Sr2Ta2O7 (Cmcm) / HSE06, of the electrons alone, at long wavelengths / birefringence: 0.068 / refractive index: 1.971
RhBe (No. 221) / GGA-PBEsol / magnetic moment: 0.00 μB/atom
Al2VO5 (No. 63) / HSE06, on the structure from r2SCAN+U, of the electrons alone, at long wavelengths / birefringence: 0.117 / refractive index: 1.980
HgZnTeSe (No. 160) / r2SCAN+rVV10 / magnetic moment: 0.00 μB/atom
Sn2OF5 (No. 12) / r²SCAN / shear modulus: 26 GPa / Young's modulus: 68 GPa
UPt6Cu (No. 123) / Meep, on r2SCAN / wire-grid extinction ratio at 193 nm: 18.9 dB / wire-grid transmittance at 193 nm: 29 %
Sc3O2N (No. 71), (103) surface / r²SCAN / work function: 2.11 eV
Sb2TeI (No. 166) / r2SCAN+rVV10 / formation energy: -0.18 eV/atom